1. TaMoCu3Ni3 [P-6m2, hexagonal], 1/1 SL: EAM (force field) stiffness matrix element C11 59.90 GPa, stiffness matrix element C12 326.1 GPa, stiffness matrix element C13 81.48 GPa, stiffness matrix element C33 300.3 GPa, stiffness matrix element C44 30.32 GPa, maximum zone-centre phonon frequency ω_max of the modelled cell 280.3 1/cm
2. NaLiSc2S4 [P3m1], 1 + 1 superlattice: MACE-MPA-0 (machine-learned potential) stiffness matrix element C11 113.4 GPa, stiffness matrix element C12 30.29 GPa, stiffness matrix element C13 20.43 GPa, stiffness matrix element C33 92.52 GPa, stiffness matrix element C44 -24.45 GPa, maximum zone-centre phonon frequency ω_max of the modelled cell 391.4 1/cm
3. ordered Cd0.5Hg0.5CN2 [R-3m, rhombohedral], 1/1 SL: PET-MAD-S 1.6 (machine-learned potential) stiffness matrix element C11 101.7 GPa, stiffness matrix element C12 68.07 GPa, stiffness matrix element C13 76.94 GPa, stiffness matrix element C33 220.3 GPa, stiffness matrix element C44 -11.38 GPa
4. SrYO2Br [I4mm, tetragonal]: MACE-MPA-0 (machine-learned potential) stiffness matrix element C11 97.23 GPa, stiffness matrix element C12 11.26 GPa, stiffness matrix element C13 16.54 GPa, stiffness matrix element C33 46.39 GPa, stiffness matrix element C44 -40.60 GPa, maximum zone-centre phonon frequency ω_max of the modelled cell 454.5 1/cm
5. LaRhBN [P4/nmm, tetragonal]: PET-OMAD-S (machine-learned potential) stiffness matrix element C11 215.0 GPa, stiffness matrix element C12 120.3 GPa, stiffness matrix element C13 82.80 GPa, stiffness matrix element C33 281.1 GPa, stiffness matrix element C44 -44.53 GPa
6. ordered Sn0.5Ge0.5SiC [I-4m2, tetragonal], 1/1 SL: PET-OMat-S (machine-learned potential) stiffness matrix element C11 219.4 GPa, stiffness matrix element C12 17.01 GPa, stiffness matrix element C13 43.82 GPa, stiffness matrix element C33 145.1 GPa, stiffness matrix element C44 -17.29 GPa, maximum zone-centre phonon frequency ω_max of the modelled cell 752.8 1/cm
7. YSiGe [P6/mmm], 1 + 1 superlattice: PET-OMAD-S (machine-learned potential) stiffness matrix element C11 104.2 GPa, stiffness matrix element C12 114.1 GPa, stiffness matrix element C13 36.26 GPa, stiffness matrix element C33 132.1 GPa, stiffness matrix element C44 32.14 GPa
8. AcHFI [R3m, rhombohedral]: PET-MAD-S 1.6+D3(BJ) (machine-learned potential) stiffness matrix element C11 112.4 GPa, stiffness matrix element C12 32.85 GPa, stiffness matrix element C13 12.26 GPa, stiffness matrix element C33 68.29 GPa, stiffness matrix element C44 6.33 GPa, maximum zone-centre phonon frequency ω_max of the modelled cell 1099 1/cm